## clean Mo(110) surface, O atom (bonded to 3 Mo of the surface) of the adsorbed product of the step OH* → O* + H* (earlier: OH is adsorbed alone), coverage 0.89 per nm²
r2SCAN+rVV10 results
remark: the product may have lower forms
shortest bond length O-Mo (to the surface): 2.03 Å
longest bond length O-Mo (to the surface): 2.05 Å
height above the adsorbate-free surface's top heavy atom: 1.2 Å